At the PBEsol+DMFT level, Ag substituting for Au in Pd2NiAu (space group P4/mmm) (25% Ag) shows a maximum long-time d-shell magnetic moment in the paramagnetic phase of 0.856 μ_B and a maximum instantaneous local moment of a d shell of 1.065 μ_B.
At the SCAN+rVV10 level, monoclinic PbSnSr4S6 (space group C2) shows a threshold energy for strong absorption (10 per micrometer) of 2.607 eV, a reflectance at 589 nm of 25.08 %, a refractive index at 589 nm of 3.006, an imaginary refractive index (589 nm) of 0.000, a refractive index at 193 nm of 1.603 and an imaginary refractive index (193 nm) of 1.371.
According to DFT (r2SCAN), tetragonal Ga2IrRuSr (space group I-4m2) has a formation energy per atom of -0.45 eV per atom.
According to DFT (r2SCAN), the (0001) surface of Pd3In (space group P63/mmc) (9.1 Å film) has a surface energy of 1.34 J m⁻².
According to hybrid DFT (HSE06), neutral B at an interstitial site in cubic Au4SrSb (space group F-43m) (24-atom cell, μi = μi(pure element)) (remark: doubtful: it includes the strain energy of another functional's geometry) has a defect formation enthalpy ΔHf of 1.64 eV.
According to DFT (PBEsol), a neutral Zn-on-Si antisite in trigonal Zn3PdY3Si2 (space group P31m) (calculated in a cell of 27 atoms) has a D(E) averaged from about 0.4 eV below to about 0.4 eV above EF of 0.477 states/eV per atom.
According to DFT (r2SCAN), a neutral Ba vacancy defect in tetragonal Sn4AgIr3Ba2 (space group P-4m2) (calculated in a cell of 30 atoms) has a D(E) averaged from about 0.4 eV below to about 0.4 eV above EF of 0.638 states/eV per atom.
At the DFT (r2SCAN) level, tetragonal CoRh(001) surface (space group I41/amd) (thickness t = 12.9 Å) (remark: doubtful) shows a work function of 4.70 eV.
At the r2SCAN+SOC level, As on the P site (next to 3 Pd) in hexagonal PdPtLa2P2 (space group P-6m2) (substituted fraction x = 1/8) shows a D(E) averaged from about 0.4 eV below to about 0.4 eV above EF of 0.331 states/eV per atom.
According to DFT (PBEsol), a neutral Ir vacancy (site 2 of 3) in La2VIr4Si3 (space group P-4m2) (30-atom cell, from the pure elements) has a defect formation enthalpy ΔHf of 2.67 eV.
At the PET-OMat-S (machine-learned potential) level, a neutral Fe-on-Co antisite in B2 FeCo (supercell of 32 atoms, under iron-rich conditions) shows a defect formation enthalpy ΔHf of -0.13 eV.
At the r2SCANh level, Nb on the Ga site in TlSe-type GaInTe2 (substituted fraction x = 1/8) (remark: doubtful) shows a net magnetic moment of the simulation cell (spin only) of 2 μ_B.